LAK on r2SCAN geometries gives a Ga atom (bonded to 4 O; 3.80 Å from the defect) at interstitial H (charge -1; as H on metal; nearest metals Ga at 1.8 Å, In at 2.0 Å, Zn at 2.3 Å, Ga at 2.9 Å and In at 3.2 Å) in amorphous InGaZnO4 (remark: such values missed their lab check; a learned potential made the glass; usually not the lowest form at this charge; includes a lasting rearrangement of the glass; the sign means little, as η is near 1) a quadrupole interaction constant C_Q of the ⁷¹Ga nucleus of 17.4 MHz.
LDA on r2SCAN+rVV10 geometries predicts that an isolated slab with 5 metal-atom layers built from bulk ferroelectric Pca21 ZrO2 in the (111) orientation (bulk P ∥ c, 1×2 cell, 1 × [F⁻(ads) on the +P face, substitutional F_O on the −P face] per 92 Å² cell) (remark: not checked against measurements; includes the effect of the field from its faces' net charge) has an excess energy normalised to surface area, averaged over both sides, taking the crystal and free HF and H2O at 0 K as zero of 1.214 J m⁻², a relative energy (references: monoclinic P21/c bulk, free HF and free H2O, 0 K) of 386.8 meV per cation and an energy of reaction of HF with the clean slab to give surface charges and H2O, per charge pair (negative if downhill) of -3.656 eV.
DFT-r2SCAN gives the (S_O + S_O) complex in quartz (SiO2) (P3221) (charge state 0) an average net Bader charge of 2 oxygen atoms at a distance of 3.3 Å from the defect centre of -1.62 e, a q_Bader(O) for one atom 3.6 Å from the defect center of -1.61 e, a q_Bader(O) for one atom 3.7 Å from the defect center of -1.62 e, a q_Bader(Si) for one atom 3.7 Å from the defect center of 3.12 e, a q_Bader(O) for one atom 4.1 Å from the defect center of -1.61 e and a q_Bader(O) for one atom 4.2 Å from the defect center of -1.62 e.
PBEsol ΔSCF on r2SCAN+rVV10 geometries predicts that a surface O atom (bonded to 2 Hf, and to Zn of the adsorbate; 0.7 Å below the adsorbate-free surface's top heavy atom) beside the adsorbed product of the step O-H* + ZnEt2 → O-ZnEt* + C2H6 on HfO2(-111) (monoclinic, hydroxylated, 2.3 terminal OH nm⁻² + 2.3 bridging OH nm⁻²) (adsorbed at an areal density of 0.76/nm²) (remark: its lab check passed, but had no case like this; the product may have lower forms) has an O 1s binding energy (referenced to the vacuum level of the adsorbate-free surface, calibrated to one measured line) of 535.29 eV and an O 1s relative binding energy (substrate line set to zero) of -0.06 eV.